Within PBEsol ΔSCF on r²SCAN+rVV10 geometries, a surface O atom (bonded to Si, and to Sn of the adsorbate; 0.4 Å below the adsorbate-free surface's top heavy atom) beside the adsorbed product of the step O-Sn(NMe2)3* + H2O → O-Sn(NMe2)2(OH)* + HNMe2 (earlier: Sn(NMe2)4 binds at O-H and loses NMe2 as HNMe2) on (101)-oriented α-cristobalite SiO2 with a single-silanol surface concentration of 4.9 × 10¹⁴ cm⁻² (adsorption density 0.61 nm⁻²) (remark: its lab check passed, but had no case like this; the product may have lower forms) is found to have an O 1s BE (vs. E_vac of the adsorbate-free surface, one-point calibration to experiment) of 536.94 eV and an O 1s binding energy shift relative to the substrate peak of -1.01 eV.

Within r²SCAN ΔSCF on r²SCAN+rVV10 geometries, a surface O atom (bonded to H, and to Si of the adsorbate; donating an H bond to O; 0.9 Å below the adsorbate-free surface's top heavy atom) beside reacted SiCl2 (turned into Cl2HOSi (with OH from the slab, on Al)) on am-Al2O3 with a surface OH concentration of 7.2 per nm² (adsorption density 0.90 nm⁻²) (remark: its lab check passed, but had no case like this; one small patch, and a learned potential made the glass; the surface is metastable, as it has a lower form; other products may be lower) is found to have an O 1s BE (vs. E_vac of the adsorbate-free surface, one-point calibration to experiment) of 537.01 eV, an O 1s binding energy shift relative to the substrate peak of 0.98 eV, an O 1s BE shift from the substrate line (initial-state part only) of 0.53 eV and an O 1s final-state shift vs. the substrate line of 0.45 eV.

Within PBEsol ΔSCF on r²SCAN+rVV10 geometries, a surface O atom (bonded to Hf, and to Hf of the adsorbate; accepting an H bond from O; level with the adsorbate-free surface's top heavy atom) beside the adsorbed product of the step O-H* + HfCp(NMe2)3 → O-Hf(NMe2)3* + CpH on hydroxylated monoclinic HfO2(-111), with 2.3 terminal OH and 2.3 bridging OH per nm² (coverage 0.76 per nm²) (remark: its lab check passed, but had no case like this; the product may have lower forms) is found to have an O 1s BE (vs. E_vac of the adsorbate-free surface, one-point calibration to experiment) of 535.13 eV and an O 1s binding energy shift relative to the substrate peak of -0.22 eV.